First-principles data

With HSE06 ΔSCF on r²SCAN+rVV10 geometries, we obtain for a surface Ga atom (bonded to 4 O, and to O of the adsorbate; 2.3 Å below the adsorbate-free surface's top heavy atom) beside intact adsorbed iPrOH on amorphous InGaZnO4 with 6.9 OH per nm² (coverage 0.86 per nm²) (remark: its lab check passed, but had no case like this; one small patch, and a learned potential made the glass; the surface is metastable, as it has a lower form) a core-level Ga 2p3/2 binding-energy shift (relative to the substrate's own line) of 0.57 eV.